First-principles data

Task: estimate the SOGGA11 result for trigonal TlHgInCl$_{6}$ (P312, trigonal) (remark: doubtful: it relaxed to a cell whose proportions differ from the given one's by over 8%).
Answer: volume 39.8 Å³/atom

Task: estimate the HSE12 result for a (10$\bar{1}$0)-oriented surface of rhombohedral Pb$_{4}$S$_{2}$SeTe (R$\bar{3}$m, rhombohedral) (5.0 Å film) (remark: doubtful: it includes the strain energy of another functional's geometry).
Answer: surface energy 0.24 J/m2

Q: What does r2SCAN give for a (11$\bar{2}$0)-oriented surface of hexagonal Sc$_{4}$InSnC$_{2}$ (P$\bar{6}$m2, hexagonal) (6.6 Å film)?
A: The work function is 2.79 eV.

Q: What does HSE06 give for a (101)-oriented surface of tetragonal Y$_{5}$Sc$_{4}$In$_{4}$ (I4/m, tetragonal) (4.4 Å film)?
A: The density of states within about 0.2 eV of the Fermi level is 0.549 states/eV per atom.

Q: What does PBEsol give for a (11$\bar{2}$0)-oriented surface of rhombohedral CdCN$_{2}$ (R$\bar{3}$m, rhombohedral) (8.8 Å film)?
A: The electron affinity is 2.81 eV.

Q: What does vdW-DF give for a neutral H vacancy (V$_\text{H}$) (site 3 of 4) in triclinic H$_{4}$MnPO$_{5}$F (P$\bar{1}$, triclinic) (24-atom cell)?
A: The net spin moment of the cell is 9 μB and the largest spin moment on one atom is 4.544 μB.

Task: estimate the r2SCAN result for a (010)-oriented surface of orthorhombic CdHg$_{4}$SeTe$_{4}$ (Imm2, orthorhombic) (6.8 Å film).
Answer: mean distance to the nearest neighbour 2.752 Å, distance between the film's outermost nuclei 5.136 Å and shortest distance between two atoms 2.634 Å

Task: estimate the LDA result for a (001) film of HfVO4 (about 10 Å thick ({110} on the underlying tetragonal axes)).
Answer: calculated band gap 0.00 eV

Q: What does HISS give for a (110)-oriented surface of cubic ScAu$_{2}$Zn (Fm$\bar{3}$m, cubic) (4.6 Å film)?
A: The work function is 4.18 eV.

Task: estimate the PBEsol result for Ni at the Mo position (Ni$_\text{Mo}$) in A15 Mo$_{3}$Si (1 in 24).
Answer: substitution energy 1.23 eV

Q: What does PBEsol give for Sr at the La position (Sr$_\text{La}$) in orthorhombic La$_{2}$Zn$_{3}$GaGe$_{4}$ (C222, orthorhombic) (1 in 6)?
A: The density of states within about 0.4 eV of the Fermi level is 0.325 states/eV per atom.

Task: estimate the r2SCAN+SOC result for the (110) surface of InGaSb2 (Pmc21) (3.9 Å film) (remark: doubtful: it includes the strain energy of another functional's geometry).
Answer: surface energy 0.38 J/m2

Task: estimate the MACE-MPA-0 (machine-learned potential) result for rhombohedral TaRhCu$_{3}$Ni (R3m, rhombohedral).
Answer: transverse speed of sound in a polycrystal 2.730 km/s and elastic Debye temperature 389.8 K

Q: What does r2SCAN give for Be at the Al position (Be$_\text{Al}$) (site 1 of 2) in D022 TaAl$_{3}$ (16.7% Be)?
A: The density of states within about 0.4 eV of the Fermi level is 0.258 states/eV per atom.

Q: What does sX-LDA give for the (010) surface of CsHgFCl2 (P21/m) (4.5 Å film) (remark: doubtful: it includes the strain energy of another functional's geometry)?
A: The surface energy is 0.20 J/m2.

Task: estimate the HSE06 result for a (010)-oriented surface of orthorhombic Sc$_{2}$Se$_{3}$ (Fddd, orthorhombic) (5.4 Å film).
Answer: surface energy 0.42 J/m2